First-principles data

Crystal  Space group  System  measured  Functional  IP [eV]
alpha-quartz SiO2  P3221  (0001) surface, 9.1 Å film  SiO2 (amorphous): ionisation energy = 9.4 eV  PW91  8.42
indium(II) telluride (InTe)  C2/m  (110) slab, 8.3 Å slab  -  PBEsol  5.19
lead bromoiodide (PbIBr)  -  atomically thin sheet  -  PBEsol  6.34
Li4GeSiS6  Cm  (010) surface, 11.8 Å film  -  PBE+D3  6.05